Simulation summary

At the r2SCAN level, Hf on In's site in zinc-blende InP (space group F-43m) (charge +1) shows a radial distance R of the 4 nearest P atoms from Hf of 2.51 Å and a longitudinal force constant Φ_L(Hf–P) for the 4 P atoms nearest to Hf of 8.1 eV/Å².
According to r2SCAN, Hf on Ga's site in zinc-blende GaP (space group F-43m) (charge +1) has a radial distance R of the 4 nearest P atoms from Hf of 2.49 Å and a longitudinal force constant Φ_L(Hf–P) for the 4 P atoms nearest to Hf of 9.7 eV/Å².